DFT results

Task: estimate the DFT (r2SCAN) result for an In-for-Al substitution in monoclinic Sr3Al2Sn4 [C2/m] (1 out of 6).
Answer: N(E) within ~0.4 eV of E_F 0.169 states/eV per atom

Q: What does DFT (PBEsol) give for a (100) film of La3GeN (slab thickness of about 10 Å, indexed in the ordered cell, La atoms nearest the surface replaced with Gd)?
A: The nearest-neighbor distance averaged over all atoms is 2.525 Å, the vertical height h between the lowest and highest atoms is 9.191 Å and the distance from a substituent to the closest unsubstituted atom of the slab is 2.131 Å.

Q: What does hybrid DFT (HSE06) give for the (010) facet of orthorhombic MnAl2 [Fddd] (d_slab = 9.8 Å) (remark: doubtful)?
A: The WF is 4.7 eV.

Task: estimate the rev-vdW-DF2 result for a neutral Ir-on-Y antisite in Y2Ir3Ga [R-3m] (48-atom cell).
Answer: N(E) within ~0.4 eV of E_F 0.677 states/eV per atom

Q: What does DFT (r2SCAN) give for a neutral Zr-site vacancy in trigonal Zr2Ta3WC6 [P-3m1] (36-atom host supercell)?
A: The average nearest-neighbor outward relaxation at the defect site is 0.073 Å.

Q: What does AM05 give for a neutral Ge antisite on the Pb site in orthorhombic Ag2PbGeS4 [Ama2] (32-site supercell, all Δμ = 0 relative to the elemental phases) (remark: doubtful: it includes the strain energy of another functional's geometry)?
A: The formation energy E_f is 0.9 eV.

Task: estimate the DFT (PBEsol) result for monoclinic Li2In4Bi2SeS3 [C2].
Answer: VRH shear modulus G 13.34 GPa, E_Hill 35.39 GPa, highest Γ-point phonon frequency of the simulation cell 373.4 cm-1, LiIn2BiSe2–LiIn2BiS2 mixing energy (I-4m2 endmembers as reference) 0.295 meV/atom, ν_H 0.327 and longitudinal wave speed c_L in a polycrystal 3.099 km s⁻¹

Task: estimate the DFT (r2SCAN) result for a Sb-for-Se substitution in tetragonal RbLiZnSe2 [I-4m2] (1 out of 18).
Answer: M_tot per cell 1 Bohr magnetons and maximum local spin moment 0.345 Bohr magnetons

Q: What does DFT (LDA) give for a Sn-for-P substitution (site 3 of 4) in trigonal In2NP [P3m1] (25% Sn substitution) (remark: doubtful)?
A: The M_tot per cell is 0.161 Bohr magnetons and the maximum local spin moment is 0.040 Bohr magnetons.

Q: What does DFT (LDA) give for a neutral Al-site vacancy (site 3 of 3) in trigonal MgLa3Al2 [P-3m1] (48-site supercell, all Δμ = 0 relative to the elemental phases) (remark: doubtful: it includes the strain energy of another functional's geometry)?
A: The formation energy E_f is 1.5 eV.

Task: estimate the DFT (r2SCAN) result for an Al-for-N substitution in cubic CuBC4N4 [P-43m] (1 out of 16).
Answer: energy of substitution 4.4 eV

Task: estimate the BEEF-vdW result for a neutral Pd-site vacancy in tetragonal Pt2PdNi9 [P4/mmm] (48-atom host supercell).
Answer: N(E) within ~0.4 eV of E_F 1.464 states/eV per atom, near-E_F spin polarization -61.09 %, M_tot per cell 28.05 Bohr magnetons and maximum local spin moment 0.721 Bohr magnetons